rev-vdW-DF2 gives C₂H₄* decomposition to 2 CH₂* over silicon-terminated HfSi(210) (axis convention b < c < a) (remark: not checked against measurements) a reaction energy (each species adsorbed separately) of -0.40 eV.
DD-r2SCAN gives Sn on Al's site in rhombohedral LaAlO3 (R-3c) (in its lowest form at each charge) (remark: rough, as the host's stress is far from linear; not checked against measurements) a pressure coefficient of the transition level's height above the valence band (+1/-1) of 30 meV/GPa and a pressure coefficient of the transition level's depth below the conduction band (+1/-1) of -39 meV/GPa.
LDA on r2SCAN+rVV10 geometries gives an MFM capacitor at V = 0 (film: Pca21 HfO₂ (001), both electrodes: Mo (110)) (8 cation planes thick, bcc Mo strained to fit the film, abrupt single-domain model, polarization counted from cubic fluorite, with 1/2 O removed for each outermost cation at its top interface, polarized away from the top interface) (remark: not checked against measurements) a shift of the top interface's electron barrier from the stoichiometric interface's of -0.21 eV.
RPBE//rev-vdW-DF2 predicts that MoCl₅ adsorbed on Mo(321) already carrying 10.8 NH adsorbates per square nanometre (supercell area of 1.11 nm²) (remark: the same calculation in rev-vdW-DF2 missed its lab check on clean surfaces; the layer rearranges into a higher form than its reference, and a lower one may exist) has an adsorption energy (negative if bound) of -1.29 eV.
DFT (PBEsol) predicts that the band of the antisymmetric N-C stretch of CH3 bonded to N (mixed with the rock of CH3 bonded to N; 2 modes per cell) at the reacting site after the step Si-H* + Hf(NMe2)4 → Si-Hf(NMe2)3* + HNMe2 on 4H-SiC(0001), with one H on each top Si atom (1.0 nm² cell) (remark: not checked against measurements; the product may have lower forms; rough, from few k-points) has an infrared intensity (per cell, summed over both in-plane directions) of 140 km/mol.
rev-vdW-DF2 gives the band of the umbrella of CH3 bonded to N (mixed with the antisymmetric deformation of CH3 bonded to N; 6 modes per cell) at the reacting site after the step Ge-H* + Hf(NMe2)4 → Ge-Hf(NMe2)3* + HNMe2 on Ge(111), with one H on each top Ge atom (1.2 nm² cell) (remark: not checked against measurements; the product may have lower forms) an infrared intensity (per cell, field normal to the surface) of 7.1 km/mol.
PBEsol (partly with r2SCAN force constants) + T-matrix and Boltzmann transport gives a Ga substitutional on Sn in cassiterite (SnO₂) (defects of charge +1 at 1×10²⁰ cm⁻³, 300 K, single-mode relaxation time approximation, no scattering by free electrons or holes) (remark: the same calculation in r2SCAN missed its lab check on dopants that give free carriers; the defect's scattering is probably a little low) a phonon frequency (below which 50% of the heat is carried) of 2.5 THz and a phonon mean free path (below which 50% of the heat is carried) of 46 nm.
r2SCAN+rVV10 gives single Se atom on free-standing 1L h-BN with a four-atom vacancy of one N plus its three first neighbours (activated complex for permeation) (remark: bonds of the sheet break open; the top is no saddle, but the path's highest minimum) a theoretical gap between the filled and empty levels at Γ (in a periodic sheet of 68 atoms) of 0.68 eV.
r2SCAN on HSE06 geometries predicts that Si on Zr's site next to Ti on Zr's site in monoclinic ZrO2 (P21/c) (charge +1, spin 1/2, about C1 symmetry, nucleus: Ti with 6 O at 1.81 to 2.29 Å, part of the defect, 4.85 Å from the atom with the most spin) (remark: not checked against measurements; a lower, rearranged state exists) has a quadrupole coupling eQVzz/h of ⁴⁷Ti of 33.6 MHz.
ωB97X-D3(BJ) gives gaseous Al(OSi(OSiH3)2(OCH(CH3)2))(CH3)2 a dipole moment of 3.55 D.
DFT (r2SCAN) gives an O atom (bonded to 1 In and 2 Ga; 3.29 Å from the defect) at an O vacancy (charge +2; the missing O was bonded to 2 In and 2 Ga; nearest metals Ga at 2.4 Å, In at 2.5 Å, Ga at 2.6 Å, In at 2.9 Å and In at 3.6 Å) in amorphous In-Ga-Zn oxide (In:Ga:Zn = 2:3:1) (remark: not checked against measurements; a learned potential made the glass; without the cell's charged background, about 0.2 eV higher per unit of positive charge; with the core hole its sign may differ) an initial-state O 1s binding-energy shift (relative to its element's mean in the defect-free film) of 0.52 eV and an initial-state O 1s binding-energy shift (relative to the same atom without the defect) of 0.63 eV.
RPBE//r2SCAN+rVV10 gives the ligand transfer O* + PF5 → O-PF4* + F*, which hands F to a top Mg atom (originally bonded to 5 O) on bare MgO(100) (1.41 nm² cell) (remark: not checked against measurements; a higher saddle may lie on the way; a lower path may exist; includes a rearrangement of the surface; the saddle covers only part of the step; the saddle may be that of another motion) a reverse barrier of 0.30 eV.